Simulation summary

ilmenite-type ZnSnO3 (R-3), +3.6% uniaxial strain along [0001], other dimensions held
functional: rigid-ion Morse (force field)
lowest q = 0 optical phonon frequency ν_opt (minus sign if imaginary): 107.0 cm⁻¹

BiTl₂CsF₆ (R3, #146)
functional: HISS+SOC
volume: 23.0 Å3/atom

SnGe₃C₂ (P3m1, #156)
functional: PBEsol
elastic stiffness coefficient c33: 227.6 GPa
elastic stiffness coefficient c44: 52.14 GPa
Poisson's ratio (Hill): 0.278
calculated Vickers hardness (empirical relation): 7.787 GPa
polycrystalline longitudinal sound velocity: 5.322 km s⁻¹
S-wave velocity of the polycrystalline material: 2.950 km s⁻¹

CoSi (Pnma)
functional: r2SCAN
volume: 11.3 Å3/atom

Cd₇S₂Se₃Te₂ (R3m, #160)
functional: Stillinger-Weber (force field)
remark: without LO-TO splitting
highest phonon wavenumber at q = 0 (without LO–TO splitting): 352 cm⁻¹

ZnCdGeO₄ (Pmc2₁, #26)
functional: r2SCAN
remark: doubtful
hole effective mass (harmonic mean over directions): 2.444 m0

CaCs₂TeS (Ima2, #46)
functional: LDA
E_f: -1.42 eV/atom

Mo₄TiSc (F4̄3m, #216)
functional: r2SCAN
volumetric mass density: 7.579 g/cm3
nearest-neighbor distance averaged over all atoms: 2.794 Å
lattice parameter a: 7.475 Å
⟨dNN⟩ (Ti site, 16-fold coordination): 3.134 Å

MgTi2Cr (P4/mmm), on the lattice of MgTi2Mo
functional: optB88-vdW
DOS near EF (about ±0.2 eV): 1.192 states/eV per atom
mean Fermi velocity ⟨vF⟩: 2.057 10⁵ m/s

TiZrGeSi₃ (C2, #5)
functional: PBEsol
polycrystalline longitudinal sound velocity: 7.182 km s⁻¹
S-wave velocity of the polycrystalline material: 4.362 km s⁻¹
Debye temperature derived from elastic moduli: 576.0 K

K2CaSn2S4 (C2/m), +3.6% biaxial strain in the (100) plane
functional: PBEsol
lattice parameter a: 15.86 Å
unit cell dimension b: 4.176 Å
c: 10.64 Å
volumetric mass density: 2.913 g/cm3
nearest-neighbor distance averaged over all atoms: 2.700 Å
minimum distance from S to its nearest neighbors: 2.472 Å

PdScAs (F4̄3m, #216)
functional: r2SCAN
hole effective mass (harmonic mean over directions): 0.192 m0
polycrystalline shear modulus in the Voigt-Reuss-Hill approximation: 42.31 GPa
Young's modulus (Voigt–Reuss–Hill average): 113.4 GPa
elastic stiffness coefficient c11: 151.8 GPa
elastic stiffness coefficient c12: 101.2 GPa